DFT results

formula	symmetry	theory	result
Cs6Li5AlAs2Te2S2	Pccm	r2SCAN+rVV10	compression modulus 21 GPa
Hf8In2Al2N5	R-3m	r²SCAN	average volume per atom 15.4 Å^3/atom
TeSO6	C2/m	HSE	calculated band gap E_g 2.33 eV
Hf6Be2PbSi4Te2	Cmmm	r2SCAN+rVV10	compression modulus 96 GPa